First-principles data

We ran r²SCAN on CrCo$_2$Rh (I$\bar{4}$m2) and found that its unscreened Drude ħω_p is 5.00 eV, its minimum principal-axis bare plasma energy ħω_p,min is 4.61 eV, its first (lowest) plasmon energy is 10.78 eV, its −ε$_1$/ε$_2$ at 633 nm is 0.02, its solar absorptance of an opaque sample is 34 % and its VLT (10 nm film) is 12 %.
When SrMgZn2Ga (I4mm) is calculated with r²SCAN, the unscreened Drude ħω_p is 5.47 eV, the minimum principal-axis bare plasma energy ħω_p,min is 5.41 eV, the first (lowest) plasmon energy is 11.27 eV, the −ε$_1$/ε$_2$ at 633 nm is 0.35, the solar absorptance of an opaque sample is 35 % and the VLT (10 nm film) is 26 %.